## first activated complex formed when an aqueous HF$_{2}$⁻ ion breaks the silicon–oxygen bond of the SiO$_{2}$ model compound Si(OH)$_{2}$F-OSi(OH)$_{3}$, 6 further explicit waters, etchant at 1 mol/L, associative path; at this point: Si-F forms and H transfer
ωB97M-V/SMD//B3LYP-D4 results
Si–O(leaving group) Wiberg bond index: 0.69
IAO net charge q(Si) of the central atom: 1.96 e
q$_{IAO}$(leaving O): -1.02 e
Wiberg bond index of the forming Si–F bond: 0.20